Simulation summary

| compound | symmetry | system | experiment | functional | remark | result |
|---|---|---|---|---|---|---|
| tetragonal AlAu2(001) | #141 | 11.4 Å film | - | r²SCAN | - | DOS within ~0.2 eV of EF 0.273 states/eV per atom |
| AlIn2Ga5As7Sb | Pm | - | - | r²SCAN | - | density ρ 5.203 g cm⁻³; mean nearest-neighbour distance 2.494 Å; a-axis lattice constant 7.140 Å; cell parameter along the b axis 4.122 Å; lattice constant c 13.78 Å; β (conventional cell) 99.96 deg |
| rhombohedral Ca2SrZn9 | #166 | - | - | WC | doubtful: it includes the strain energy of another functional's geometry | ΔEf -0.25 eV atom⁻¹ |
| tetragonal GeP4SiZn2 | #82 | point defect P_{Zn}^{0} (site 1 of 2), 40-atom cell, from the pure elements | - | SevenNet-l3i5 (machine-learned potential) | - | ΔEf 2.15 eV |
| NaGeP | P63mc | (10-10) surface, 12.5 Å film | - | HSE | - | IP 3.95 eV |
| Co2Pt | I4/mmm | (110) surface, 9.3 Å film | - | r²SCAN | - | DOS within ~0.2 eV of EF 0.816 states/eV per atom; spin polarization P close to the Fermi level -54.98 %; highest spin magnetic moment among all atomic sites 2.157 Bohr magnetons |
| orthorhombic Al3As7Ga4 | #44 | point defect Si_{As} (site 4 of 7), 1 in 14 | - | GGA-PBEsol | - | substitution energy 1.39 eV |
| tetragonal ordered Hf0.5Ti0.5N(001) | #141 | 8.7 Å film | - | GGA-PBEsol | - | vacuum work function 2.39 eV |
| rhombohedral AgTe6Ti3(11-20) | #148 | 13.1 Å film | - | N12 | - | vacuum work function 4.71 eV |
| tetragonal TeV2 | #129 | point defect N_{Te}, 1 in 8 | - | r2SCAN+D3(BJ) | - | substitution energy -1.50 eV |
| C49 Si2Ti | - | - | band gap 0 eV (C49, metallic, no gap) | LDA | - | calculated VBM–CBM gap 0.00 eV |
| rhombohedral Ga2PdSc4Zn(11-20) | #166 | 4.7 Å film | - | r²SCAN | - | surface energy γ 1.34 J/m^2 |
| monoclinic Ag3Al8Y3 | #12 | point defect Si_{Al} (5-fold site), 1 in 16 | - | optB88-vdW | - | DOS within ~0.4 eV of EF 0.381 states/eV per atom |
| CaCoNiSi2 | I-4m2 | (100) surface, 5.8 Å film | - | GGA-PBEsol | - | surface energy γ 1.72 J/m^2 |
| orthorhombic BiMoO4(010) | #30 | 8.1 Å film | - | GGA-PBEsol | doubtful: differences from other cells or methods may come from unequal k-meshes, smearings or other settings | highest spin magnetic moment among all atomic sites 0.327 Bohr magnetons |
| Rb5NaO2Te | P4/mmm | As substituting for Te, 1 in 4 | - | HSE | - | calculated largest gap near EF 1.187 eV; calculated HOMO-LUMO energy gap ΔEHL 1.187 eV; total spin magnetic moment of the cell 1 Bohr magnetons; highest spin magnetic moment among all atomic sites 0.336 Bohr magnetons |
| tetragonal GeInZr4 | #124 | point defect In_{Zr}^{0}, 24-atom cell, from the pure elements | - | GGA-PBEsol | - | ΔEf 0.88 eV |
| monoclinic BaO3Pd | #12 | - | - | r²SCAN | doubtful | hole effective mass (harmonic mean over directions) 2.414 m0 |
| scheelite-type LuO4V | - | - | - | HSE | - | electron band mass 2.04 m0 |
| Sn4GeTe5 | R-3m | (11-20) surface, 6.6 Å film | - | mBEEF | doubtful: it includes the strain energy of another functional's geometry | surface energy γ 0.36 J/m^2 |
| Ge2PtSe2Te2 | C2/m | sheet, 3 layers | - | r2SCAN+D3(BJ) | - | IP 5.36 eV |
| tetragonal Ba2MgSi4Zn3 | #115 | point defect Pb_{Si} (site 1 of 3), 25% Pb | - | HSE | - | DOS within ~0.4 eV of EF 0.139 states/eV per atom |
| Co2Ni3Cu | P-3m1 | (0001) surface, 6.1 Å film | - | r²SCAN | - | mean nearest-neighbour distance 2.447 Å; slab thickness between the outermost nuclei 4.179 Å; minimum interatomic distance 2.442 Å |
| rhombohedral AuBa2Cu | #160 | - | - | r²SCAN | - | ΔEf -0.40 eV atom⁻¹ |